Computed values

Within HSE06 on r²SCAN geometries, an O atom (bonded to 2 In and 1 Ga at 1.91 to 2.06 Å) in amorphous InGaZnO4 of low density (5.53 g/cm³) (defect-free, quenched sample 2) (remark: such values missed their lab check; a learned potential made the glass) is found to have a nuclear quadrupole coupling constant C_Q of ¹⁷O of 5.66 MHz. An O atom (bonded to 1 In, 1 Ga and 1 Zn; 2.52 Å from the defect) at interstitial H (charge -1; as a hydroxyl; nearest metals Ga at 2.3 Å, Zn at 2.5 Å, In at 2.7 Å, In at 2.8 Å and Zn at 2.8 Å) in In-Ga-Zn oxide (amorphous, 2:1:1 metal atomic ratio) was studied in r2SCAN (remark: such values missed their lab check; a learned potential made the glass; it may ionize in a larger cell; metals trap two of the electrons, and in HSE06 such forms are almost never as stable as charge +1; includes a lasting rearrangement of the glass), where its nuclear quadrupole coupling constant C_Q of ¹⁷O equals 4.47 MHz and its asymmetry ηQ of the quadrupole coupling tensor equals 0.76. Within r2SCAN, an O atom (bonded to 1 Ga and 2 Zn at 1.83 to 1.96 Å) in In-Ga-Zn oxide (amorphous, 1:3:6 metal atomic ratio) (sample 2, generated by quenching, no defect introduced) (remark: such values missed their lab check; a learned potential made the glass) is found to have a nuclear quadrupole coupling constant C_Q of ¹⁷O of 3.57 MHz and an asymmetry ηQ of the quadrupole coupling tensor of 0.54. An O atom (bonded to 1 In, 1 Ga and 2 Zn at 1.87 to 2.41 Å) in In-Ga-Zn oxide (amorphous, 1:1:4 metal atomic ratio) (sample 2, generated by quenching, no defect introduced) was studied in r2SCAN (remark: such values missed their lab check; a learned potential made the glass), where its nuclear quadrupole coupling constant C_Q of ¹⁷O equals 3.86 MHz and its asymmetry ηQ of the quadrupole coupling tensor equals 0.46.